2H-Se2W, nitrogen substitutional on selenium complexed with a selenium-site vacancy (N_Se–V_Se), 2H polytype, at the measured lattice, charge 0, C1 but nearly C3v symmetry, local vibrational mode: the 2nd highest of 3 by DFT (r2SCAN) => isotopic shift in harmonic frequency on replacing the defect's ¹⁴N with ¹⁵N -22.7 1/cm